| compound | symmetry | theory | result |
|---|---|---|---|
| Co2Ir | C2/m | r²SCAN | mean Bader basin volume (Co) 10.3 Å³; mean Bader basin volume (Ir) 15.9 Å³ |
| rhombohedral SmH2I | #166 | r²SCAN+rVV10 | mean Bader basin volume (Sm) 17.2 Å³; mean Bader basin volume (H) 8.5 Å³; mean Bader basin volume (I) 40.4 Å³ |
| MnNp2Cl8 | C2/m | r²SCAN+U+rVV10 | mean Bader basin volume (Mn) 11.6 Å³; mean Bader basin volume (Np) 20.0 Å³; mean Bader basin volume (Cl) 28.5 Å³ |
| rhombohedral Al3CoY2 | #166 | r²SCAN | mean Bader basin volume (Y) 16.4 Å³; mean Bader basin volume (Co) 21.2 Å³; mean Bader basin volume (Al) 20.0 Å³ |
| RbSr2Cr2F11 | I4/mmm | r²SCAN+U | mean Bader basin volume (Rb) 27.3 Å³; mean Bader basin volume (Sr) 16.2 Å³; mean Bader basin volume (Cr) 7.4 Å³; mean Bader basin volume (F) 14.4 Å³ |
| ThSn2 | Cmcm | r²SCAN | mean Bader basin volume (Th) 25.6 Å³; mean Bader basin volume (Sn) 30.1 Å³ |
| LaMg5Ga2 | Immm | r²SCAN | mean Bader basin volume (La) 27.4 Å³; mean Bader basin volume (Mg) 11.6 Å³; mean Bader basin volume (Ga) 48.8 Å³ |
| tetragonal RbGaN4H8 | #85 | r²SCAN+rVV10 | mean Bader basin volume (Rb) 26.2 Å³; mean Bader basin volume (Ga) 10.0 Å³; mean Bader basin volume (N) 16.8 Å³; mean Bader basin volume (H) 3.4 Å³ |